Q: What does PBEsol on r²SCAN+rVV10 geometries give for anatase TiO₂ (101) (bulk I41/amd, free-standing slab, 6 cation layers) (unpassivated slab, 2×1 in-plane supercell, 1 Mg in place of Ti and 1 missing O per 39 Å², dopants in the second cation plane) (remark: the same calculation in r2SCAN+rVV10 missed its lab check)?
A: The energy of segregation from the centre of the film (negative if favourable) is -0.089 eV per Mg.